Simulation summary

When the TiAl/Cd2SeTe(001) interface is calculated with r2SCAN with HSE06 band edges (remark: this method failed a lab check: a barrier's change between two contacts on one III–V crystal; this method failed a lab check: a barrier's change between two nitrides or other such compounds on Si or Ge), the electron barrier is -0.04 eV and the hole barrier is 1.13 eV.
We ran r2SCAN+rVV10 on tetragonal LaOCl(001) deposited on tetragonal Mo2N(001) (remark: this method missed its lab check) and found that its static permittivity of the film's bulk crystal along the normal is 10.5 and its electronic permittivity of the film's bulk crystal along the normal is 3.95.
When orthorhombic ZrSi2(021) deposited on hexagonal CaAgP(10-10) is calculated with r2SCAN+rVV10 (remark: this method failed a lab check: work of separation), the work of separation is 1.77 J/m².
We ran r2SCAN with HSE06 band edges on the FePt3/β-Ga2O3(100) interface (remark: this method failed its lab check) and found that its electron barrier is 1.16 eV and its hole barrier is 3.03 eV.
We ran r2SCAN+rVV10 with HSE06 band edges on SiO2(110) [I-42d] covered by orthorhombic Au2O3(100) and found that its valence offset (film less substrate) is 1.24 eV and its conduction offset (film less substrate) is -4.08 eV.
When trigonal MgAl2C2(10-11) covered by cubic SiGe(110) is calculated with r2SCAN+rVV10 with HSE06 band edges, the valence offset (film less substrate) is 0.59 eV and the conduction offset (film less substrate) is -0.93 eV.
When the Zr3Au/GaP(100) interface is calculated with r2SCAN with HSE06 band edges (remark: this method failed its lab check), the electron barrier is 0.96 eV and the hole barrier is 1.27 eV.
We ran r2SCAN with HSE06 band edges on the Ti5Si3/Si(100) interface, with Al segregation (remark: this method failed its lab check) and found that its electron barrier is 0.33 eV and its hole barrier is 0.79 eV.
We ran r2SCAN+rVV10 with HSE06 band edges on hexagonal Hf(10-10) on top of monoclinic LiTa3O8(010) (remark: this method failed a lab check: a barrier's change between two metals on one substrate) and found that its electron barrier is 0.26 eV and its hole barrier is 4.65 eV.
We ran DFT (r2SCAN) on NbC on Ge(110) and found that its interface energy is 0.96 J/m².
We ran r2SCAN+rVV10 on orthorhombic Cr3C2(001) deposited on hexagonal HfB2(11-20) and found that its work of separation is 5.41 J/m², its shortest distance across is 1.72 Å and its contact potential is 0.30 eV.
When Se substituting for Si at the NiSi2(001)/Si(001) interface (areal density 1.69 × 10¹⁴ cm⁻²) is calculated with hybrid DFT (HSE06) (remark: a lone dopant may differ; an idealized interface; the same calculation in r2SCAN failed its lab check), the electron barrier is 0.30 eV and the hole barrier is 0.85 eV.